Computed values

gas-phase reaction MoCp(CO)2(NO) → Mo(CO)2(NO) + Cp; ωB97M-V//PBE0-D3(BJ) (remark: not checked against measurements; unsure, as CCSD(T) disagrees); reaction enthalpy at 298 K 503.0 kJ/mol
gas-phase reaction MoO2Br2 + cyclo[OSiH2OSiH2] → MoO2(OSiH2OSiH2Br)Br, second reactant: a molecular model of a siloxane ring of two Si; surface modeled: silica; PBE0-D3(BJ)//ωB97X-D3(BJ) (remark: not checked against measurements); reaction enthalpy at 298 K -115.3 kJ/mol